r2SCAN ΔSCF gives the B–Cl complex (B(C)–Cl(C)) in 4H-SiC (4H polytype, charge +2, on the C site with 4 Si at 1.88 to 1.90 Å and the C site with 4 Si at 1.89 Å, atom: Si with 2 C at 1.83 Å, 1 B at 1.85 Å and 1 Cl at 2.33 Å, 1.8 Å from the defect) (remark: such values missed their lab check; the frozen core may make Si's shifts 10 to 20% too large) a Si 2p BE shift referenced to the same crystallographic site in the pristine host of 0.70 eV, a Si 2p binding energy minus its site-averaged value in the defect-free lattice of 0.69 eV, an initial-state contribution to the Si 2p core-level shift relative to the same site in the perfect crystal of 0.82 eV and a ΔEB(Si 2p) due to final-state effects (vs. the same site in the pristine host) of -0.12 eV.

DFT (r2SCAN) gives an In atom (bonded to 5 O; 3.90 Å from the defect) at an O vacancy holding two H (charge 0; as two H on metals; the missing O was bonded to 3 In; nearest metals In at 2.0 Å, In at 2.1 Å, In at 2.2 Å, In at 3.3 Å and Zn at 3.3 Å) in amorphous In-Zn-O with In:Zn = 5:1 (remark: not checked against measurements; a learned potential made the glass; with the core hole its sign may differ) an initial-state contribution to the In 1s binding energy shift from the average over In atoms in the defect-free film of 0.24 eV and an initial-state ΔBE(In 1s) vs. the same atom without the defect of -0.01 eV.

r2SCAN+rVV10 predicts that the etch step (*N)2(*NH)Si(OH) + HF(g) + HF(g) → (*N)(*NH)SiF(OH) + *NH + HF(g) (HF breaking the Si-N back bond (to *N), with a second HF as the proton's relay) on β-Si3N4(0001) with 6.0 OH and 6.0 NH per nm² (1.50 nm² cell) (remark: not checked against measurements; a better way to the gas may need less; the surface is metastable, as it has a lower form) has an energy required to desorb the volatile reaction product of 0.59 eV.

PBE0-D3(BJ)/SMD//B3LYP-D4 with no outer waters predicts that the aqueous conversion of [Ru(C6H4O2)3]³⁻ (octahedral, doublet, ligand bound by 6 phenolic O) to [Ru(C6H4O2)2(C6H5O2)(OH)]³⁻ (octahedral, doublet, ligand bound by 5 phenolic O, protonated at phenolic O) (balanced by liquid water; ligand, in any protonation state: catecholate) (remark: not checked against measurements) has a standard Gibbs energy change (ΔG°, 25 °C) of 17.5 kJ mol⁻¹.